compound & space group & theory & result \\
\hline
Sc5Ge4 & C2/m, #12 & r2SCAN & elastic constant (C11) 164 GPa; elastic constant (C12) 54.4 GPa; elastic constant (C13) 37.4 GPa; elastic constant (C22) 163 GPa; elastic constant (C23) 68.6 GPa; elastic constant (C33) 170 GPa \\
BaMnSi & P4/nmm & r2SCAN+rVV10 & elastic constant (C11) 89.4 GPa; elastic constant (C12) 2.2 GPa; elastic constant (C13) 20.7 GPa; elastic constant (C33) 37.6 GPa; elastic constant (C44) 18.8 GPa; elastic constant (C66) 40.1 GPa \\